compound  system  method  remark  initial-state ΔBE(O 1s) vs. the O mean in the defect-free film [eV]  initial-state contribution to the O 1s binding energy shift, referenced to the same atom with no defect present [eV]
InGaZnO4 in a low-density amorphous state at 5.53 g/cm³  O atom (bonded to 2 In and 1 Ga; 3.31 Å from the defect) at interstitial H (charge +1; as a hydroxyl; nearest metals In at 2.6 Å, Ga at 2.6 Å, In at 3.0 Å, Ga at 3.0 Å and Zn at 3.5 Å)  r²SCAN  not checked against measurements; a learned potential made the glass; includes a lasting rearrangement of the glass; without the cell's charged background, about 0.2 eV higher per unit of positive charge; with the core hole its sign may differ  0.27  -0.03